Computed values

Calculations on a pair of substitutional manganese (replacing copper) and interstitial nitrogen atoms in Cu (Fm-3m, No. 225) (108-site cell, d_pair = 4.05 Å, 1 host neighbor in common, CN(N–Cu) = 6) with DFT (r2SCAN) yield a closest N-Cu contact of 1.91 Å.